Computed values

reaction HfCp2(NH)Cl* → HfCp2(NH)* + Cl* on Hf/N-terminated HfN(100) by rev-vdW-DF2 -> Hf-Cl distance in the transition state (breaking bond) 3.55 Å, magnitude of the transition state's imaginary frequency (rigid slab) 19 cm-1, net Bader charge on the adsorbate in the transition state -1.19 e, zero-point correction to the forward barrier -0.01 eV